DFT results

DFT-r2SCAN gives Ga₂Pd₃Ba₃SiGe₆ (Fmm2) an electronic density of states near the Fermi level (within about 0.4 eV) of 0.348 states/eV per atom and an energy of mixing ΔE_mix (reference states: BaPdSiGe₂ and BaPdGaGe₂, both in space group I4mm) of -4.372 meV atom⁻¹. PBEsol+SOC predicts that Ir₆CrMn (P-6m2) has an electronic density of states near the Fermi level (within about 0.4 eV) of 0.915 states/eV per atom, a largest local spin magnetic moment μ_spin of 2.341 μ_B and a largest orbital moment magnitude on any atom of 0.155 μ_B. DFT-r2SCAN predicts that neutral Ti on the Al site (8-fold site) in Al₃Co₂Ti (P4/mmm) (24-atom cell) has an electronic density of states near the Fermi level (within about 0.4 eV) of 0.567 states/eV per atom. DFT-HSE06 predicts that a substitutional C impurity at the N site (site 2 of 4) in Ga₅N₄As (R3m) (1 in 16) has an electronic density of states near the Fermi level (within about 0.4 eV) of 0.048 states/eV per atom. DFT-PBEsol gives a substitutional vanadium impurity at the Hf site (site 1 of 3) in Hf₅ScC₆ (C2/m) (1 in 20) an electronic density of states near the Fermi level (within about 0.4 eV) of 0.209 states/eV per atom. DFT (LDA) gives Pt₅Se₈Te₂ (P-3m1) an electronic density of states near the Fermi level (within about 0.4 eV) of 0.324 states/eV per atom. DFT-r2SCAN gives Pd substituting for Pt (next to 3 Ni and 9 Pt) in Co3Pt3Ni (R3m) (8.33% Pd) an electronic density of states near the Fermi level (within about 0.4 eV) of 0.971 states/eV per atom, a spin polarisation near the Fermi level of -63.43 %, a total spin moment per cell of 29.16 μ_B and a largest local spin magnetic moment μ_spin of 2.124 μ_B. WC predicts that In₂Sc₃Lu₃O (Fmm2) has an electronic density of states near the Fermi level (within about 0.4 eV) of 0.948 states/eV per atom. DFT-PBEsol predicts that a substitutional La impurity at the Y site (site 1 of 2) in MoY₃C₃ (Cmcm) (16.7% La) has an electronic density of states near the Fermi level (within about 0.4 eV) of 0.399 states/eV per atom. DFT-r2SCAN predicts that a substitutional S impurity at the C site (site 2 of 4) in MoNbZr₆C₈ (C2/m) (1 in 24) (remark: doubtful: the cell's symmetry or starting geometry may have kept it from a lower structure) has an electronic density of states near the Fermi level (within about 0.4 eV) of 0.235 states/eV per atom. DFT-PBEsol predicts that a substitutional Sn impurity at the Al site in Al₂Au₄ScCa (R-3m) (1 in 8) has an electronic density of states near the Fermi level (within about 0.4 eV) of 0.396 states/eV per atom. DFT-PBEsol gives a substitutional Zn impurity at the Ag site in AgPdY₂ (Fm-3m) (1 in 8) an electronic density of states near the Fermi level (within about 0.4 eV) of 0.708 states/eV per atom. DFT-HSE06 gives neutral Ca on the Si site in Cu₆CaSi₂ (P4/mmm) (36-atom cell) an electronic density of states near the Fermi level (within about 0.4 eV) of 0.264 states/eV per atom. SG4 predicts that Al substituting for Mg in CaMg4Pd2 (P42/mnm) (1 in 16) has an electronic density of states near the Fermi level (within about 0.4 eV) of 0.425 states/eV per atom. HISS gives RhNi₃Ta₂ (Amm2) an electronic density of states near the Fermi level (within about 0.4 eV) of 0.281 states/eV per atom. r²SCAN+SOC gives Ta₂TiHfGe₂ (I4mm) an electronic density of states near the Fermi level (within about 0.4 eV) of 0.497 states/eV per atom.